DFT results

Sn2GaHg3F9 [P-1] by r2SCAN with independent particles and HSE06's gap, at long wavelengths → zero-frequency birefringence at the independent-particle level 0.568, independent-particle refractive index in the long-wavelength limit 2.03